First-principles data

Crystal, Case, Theory, Remark, Result
amorphous InGaZnO4, "O atom (bonded to 2 In and 2 Zn; 2.68 Å from the defect) at an O vacancy holding one H (charge -1; as H on metal; the missing O was bonded to 2 In, 1 Ga and 1 Zn; nearest metals In at 1.6 Å, In at 2.0 Å, Zn at 2.2 Å, Ga at 3.3 Å and Ga at 3.4 Å)", LAK on r²SCAN geometries, "such values missed their lab check; a learned potential made the glass; metals trap two of the electrons, and in HSE06 such forms are almost never as stable as charge +1; the sign means little, as η is near 1", quadrupole coupling C_Q of ¹⁷O -2.40 MHz
amorphous In-Zn-O with In:Zn = 1:1, "O atom (bonded to 1 In and 2 Zn; 3.63 Å from the defect) at an O vacancy (charge +2; the missing O was bonded to 1 In and 3 Zn; nearest metals Zn at 1.9 Å, In at 2.1 Å, Zn at 2.2 Å, Zn at 3.1 Å and Zn at 3.2 Å)", r2SCAN meta-GGA, such values missed their lab check; a learned potential made the glass, quadrupole coupling C_Q of ¹⁷O 3.75 MHz; field-gradient asymmetry η 0.22
amorphous In-Ga-Zn oxide (In:Ga:Zn = 1:2:1), "O atom (bonded to 2 Ga and 2 Zn at 1.84 to 2.44 Å), defect-free, quenched sample 1", r²SCAN with semicore states, such values missed their lab check; a learned potential made the glass, quadrupole coupling C_Q of ¹⁷O 3.97 MHz
amorphous In-Ga oxide (In:Ga = 1:1), "O atom (neighbours Ga at 1.93 Å (which has 4 O), In at 2.08 Å (5 O), In at 2.22 Å (6 O), In at 2.32 Å (6 O); 2.05 Å from the defect) at an O vacancy (charge +2; the missing O was bonded to 4 In; nearest metals In at 2.1 Å, In at 2.2 Å, In at 2.5 Å, In at 2.7 Å and Ga at 3.7 Å)", LAK on r²SCAN geometries, "such values missed their lab check; a learned potential made the glass; the sign means little, as η is near 1", quadrupole coupling C_Q of ¹⁷O 2.86 MHz; field-gradient asymmetry η 0.98
amorphous In-Ga-O with In:Ga = 3:1, "O atom (bonded to 3 In and 1 Ga; to 2 In and 1 Ga without the defect; 2.67 Å from the defect) at interstitial H (charge -1; as H on metal; nearest metals Ga at 1.5 Å, In at 2.3 Å, In at 2.5 Å, In at 3.3 Å and Ga at 3.4 Å)", r2SCAN meta-GGA, such values missed their lab check; a learned potential made the glass; usually not the lowest form at this charge; includes a lasting rearrangement of the glass, quadrupole coupling C_Q of ¹⁷O -3.69 MHz; field-gradient asymmetry η 0.37
amorphous phase of In-Ga-Zn-O with 2:2:1 cation stoichiometry, "O atom (bonded to 2 In and 1 Ga at 1.90 to 2.11 Å), pristine, quenched model 4", r2SCAN meta-GGA, such values missed their lab check; a learned potential made the glass, quadrupole coupling C_Q of ¹⁷O 4.97 MHz; field-gradient asymmetry η 0.51
amorphous In-Zn-O with In:Zn = 1:3, "O atom (bonded to 3 In and 1 Zn; 3.17 Å from the defect) at an O vacancy holding two H (charge 0; as two H on metals; the missing O was bonded to 3 In and 1 Zn; nearest metals In at 2.1 Å, Zn at 2.1 Å, In at 2.2 Å, In at 2.6 Å and Zn at 2.9 Å)", LAK on r²SCAN geometries, such values missed their lab check; a learned potential made the glass, quadrupole coupling C_Q of ¹⁷O -1.46 MHz
amorphous phase of In-Ga-Zn-O with 2:1:1 cation stoichiometry, "O atom (bonded to 2 Ga and 1 Zn; 2.66 Å from the defect) at interstitial H (charge -1; as H on metal; nearest metals Ga at 1.7 Å, Ga at 1.7 Å, Ga at 2.8 Å, Ga at 3.1 Å and Zn at 3.3 Å)", LAK on r²SCAN geometries, "such values missed their lab check; a learned potential made the glass; usually not the lowest form at this charge; the sign means little, as η is near 1", quadrupole coupling C_Q of ¹⁷O -4.44 MHz
amorphous Ga-Zn oxide (Ga:Zn = 1:2), "O atom (bonded to 4 Zn; 3.02 Å from the defect) at an O vacancy holding one H (charge -1; as H on metal; the missing O was bonded to 4 Zn; nearest metals Zn at 1.6 Å, Zn at 1.8 Å, Zn at 1.9 Å, Zn at 2.1 Å and Zn at 2.9 Å)", LAK on r²SCAN geometries, "such values missed their lab check; a learned potential made the glass; it may ionize in a larger cell; metals trap two of the electrons, and in HSE06 such forms are almost never as stable as charge +1; the sign means little, as η is near 1", quadrupole coupling C_Q of ¹⁷O -2.40 MHz
amorphous phase of In-Ga-Zn-O with 4:2:3 cation stoichiometry, "O atom (bonded to 3 In and 1 Zn at 2.05 to 2.40 Å), pristine, quenched model 2", r2SCAN meta-GGA, such values missed their lab check; a learned potential made the glass, quadrupole coupling C_Q of ¹⁷O 4.56 MHz; field-gradient asymmetry η 0.50
amorphous phase of In-Ga-Zn-O with 3:1:2 cation stoichiometry, "O atom (bonded to 4 In; 3.18 Å from the defect) at an O vacancy (charge +2; the missing O was bonded to 3 In; nearest metals In at 2.1 Å, In at 2.2 Å, In at 2.6 Å, In at 2.7 Å and Zn at 3.6 Å)", r2SCAN meta-GGA, such values missed their lab check; a learned potential made the glass, quadrupole coupling C_Q of ¹⁷O 1.86 MHz; field-gradient asymmetry η 0.78
amorphous In2O3, "O atom (bonded to 3 In; 2.49 Å from the defect) at interstitial H (charge -1; as a hydroxyl; nearest metals In at 2.5 Å, In at 2.5 Å, In at 2.6 Å, In at 2.8 Å and In at 2.8 Å)", LAK on r²SCAN geometries, "such values missed their lab check; a learned potential made the glass; it may ionize in a larger cell; metals trap two of the electrons, and in HSE06 such forms are almost never as stable as charge +1; includes a lasting rearrangement of the glass", quadrupole coupling C_Q of ¹⁷O 3.43 MHz
amorphous In-Ga-Zn oxide (In:Ga:Zn = 1:3:6), "O atom (neighbours Ga at 1.88 Å (which has 4 O), Zn at 2.03 Å (4 O), Zn at 2.04 Å (4 O), Zn at 2.08 Å (3 O); 2.91 Å from the defect) at interstitial H (charge -1; as H on metal; nearest metals Zn at 1.7 Å, Zn at 1.7 Å, Zn at 2.9 Å, Ga at 3.0 Å and Zn at 3.3 Å)", LAK on r²SCAN geometries, such values missed their lab check; a learned potential made the glass; usually not the lowest form at this charge; includes a lasting rearrangement of the glass, quadrupole coupling C_Q of ¹⁷O -2.16 MHz; field-gradient asymmetry η 0.54
amorphous Ga2O3, "O atom (bonded to 3 Ga; 2.38 Å from the defect) at an O vacancy holding two H (charge 0; as two H on metals; the missing O was bonded to 3 Ga; nearest metals Ga at 1.6 Å, Ga at 1.8 Å, Ga at 2.7 Å, Ga at 2.8 Å and Ga at 3.4 Å)", LAK on r²SCAN geometries, such values missed their lab check; a learned potential made the glass, quadrupole coupling C_Q of ¹⁷O 5.43 MHz
amorphous Ga-Zn-O with Ga:Zn = 1:1, "O atom (bonded to 1 Ga and 2 Zn at 1.83 to 1.97 Å) (the lower in coupling of 2 such), pristine, quenched model 1", r2SCAN meta-GGA, such values missed their lab check; a learned potential made the glass, quadrupole coupling C_Q of ¹⁷O 3.70 MHz; field-gradient asymmetry η 0.72
amorphous phase of In-Ga-Zn-O with 1:1:4 cation stoichiometry, "O atom (bonded to 4 Zn; 2.61 Å from the defect) at interstitial H (charge -1; as H on metal; nearest metals Ga at 1.6 Å, Zn at 2.6 Å, Zn at 2.9 Å, Zn at 3.0 Å and Zn at 3.0 Å)", r2SCAN meta-GGA, "such values missed their lab check; a learned potential made the glass; usually not the lowest form at this charge; the sign means little, as η is near 1", quadrupole coupling C_Q of ¹⁷O 2.83 MHz; field-gradient asymmetry η 0.97
amorphous In-Ga oxide (In:Ga = 1:2), "O atom (bonded to 2 In and 2 Ga at 1.82 to 2.62 Å), defect-free, quenched sample 2", r2SCAN meta-GGA, "such values missed their lab check; a learned potential made the glass; the sign means little, as η is near 1", quadrupole coupling C_Q of ¹⁷O -3.43 MHz; field-gradient asymmetry η 0.95
amorphous phase of In-Ga-Zn-O with 1:1:2 cation stoichiometry, "O atom (bonded to 1 Ga and 2 Zn; 3.94 Å from the defect) at an O vacancy holding one H (charge -1; as H on metal; the missing O was bonded to 1 In, 1 Ga and 2 Zn; nearest metals Zn at 2.1 Å, In at 2.3 Å, Zn at 2.3 Å, Ga at 2.5 Å and Ga at 3.4 Å)", r2SCAN meta-GGA, "such values missed their lab check; a learned potential made the glass; metals trap two of the electrons, and in HSE06 such forms are almost never as stable as charge +1; includes a lasting rearrangement of the glass", quadrupole coupling C_Q of ¹⁷O 5.39 MHz; field-gradient asymmetry η 0.23
amorphous In-Zn-O with In:Zn = 1:5, "O atom (bonded to 4 Zn; 2.78 Å from the defect) at interstitial H (charge +1; as a hydroxyl; nearest metals Zn at 2.4 Å, Zn at 2.4 Å, Zn at 2.4 Å, Zn at 2.5 Å and Zn at 2.5 Å)", LAK on r²SCAN geometries, such values missed their lab check; a learned potential made the glass, quadrupole coupling C_Q of ¹⁷O -3.15 MHz
amorphous phase of In-Ga-Zn-O with 2:1:2 cation stoichiometry, "O atom (bonded to 3 In and 1 Ga; 2.70 Å from the defect) at an O vacancy (charge +2; the missing O was bonded to 3 In and 1 Zn; nearest metals In at 2.1 Å, Zn at 2.1 Å, In at 2.3 Å, In at 2.7 Å and In at 3.3 Å)", r2SCAN meta-GGA, such values missed their lab check; a learned potential made the glass, quadrupole coupling C_Q of ¹⁷O 2.57 MHz; field-gradient asymmetry η 0.62
amorphous In-Ga-Zn oxide (In:Ga:Zn = 2:1:3), "O atom (bonded to 1 In, 1 Ga and 1 Zn; 3.67 Å from the defect) at an O vacancy (charge 0; the missing O was bonded to 2 In, 1 Ga and 1 Zn; nearest metals Ga at 1.7 Å, In at 2.1 Å, In at 2.4 Å, Zn at 2.7 Å and Zn at 2.9 Å)", HSE06 on r²SCAN geometries, such values missed their lab check; a learned potential made the glass; it may ionize in a larger cell, quadrupole coupling C_Q of ¹⁷O 4.00 MHz
amorphous phase of In-Ga-Zn-O with 1:3:2 cation stoichiometry, "O atom (bonded to 2 In and 1 Ga; 2.83 Å from the defect) at interstitial H (charge -1; as a hydroxyl; nearest metals Zn at 2.4 Å, Zn at 2.5 Å, Zn at 2.8 Å, In at 2.9 Å and Ga at 2.9 Å)", HSE06 on r²SCAN geometries, "such values missed their lab check; a learned potential made the glass; metals trap two of the electrons, and in HSE06 such forms are almost never as stable as charge +1", quadrupole coupling C_Q of ¹⁷O 4.72 MHz
amorphous phase of In-Ga-Zn-O with 2:3:1 cation stoichiometry, "O atom (bonded to 1 In, 1 Ga and 2 Zn; to 1 In, 1 Ga and 1 Zn without the defect; 3.67 Å from the defect) at an O vacancy holding two H (charge 0; as two H on metals; the missing O was bonded to 2 In, 1 Ga and 1 Zn; nearest metals In at 1.8 Å, Ga at 2.1 Å, Zn at 2.4 Å, In at 2.4 Å and In at 3.4 Å)", LAK on r²SCAN geometries, such values missed their lab check; a learned potential made the glass, quadrupole coupling C_Q of ¹⁷O -4.20 MHz
amorphous phase of In-Ga-Zn-O with 10:1:1 cation stoichiometry, "O atom (bonded to 2 In and 1 Zn; 2.99 Å from the defect) at interstitial H (charge -1; as H on metal; nearest metals In at 1.8 Å, In at 1.9 Å, Ga at 3.1 Å, Ga at 3.3 Å and In at 3.3 Å)", r2SCAN meta-GGA, such values missed their lab check; a learned potential made the glass; usually not the lowest form at this charge; includes a lasting rearrangement of the glass, quadrupole coupling C_Q of ¹⁷O 5.33 MHz; field-gradient asymmetry η 0.27